an O dangling bond (back-bonded to two Hf atoms) with added H near the amorphous HfO$_2$/monolayer WS$_2$ interface (distance from interface 2 into the amorphous HfO$_2$: 1.5 Å) was studied in r2SCAN+rVV10 (remark: one site in one model; shallow levels aren't counted; a lower structure may be missing), where its thermodynamically stable charge state over the entire 1L-WS$_2$ band gap equals 0.00 e.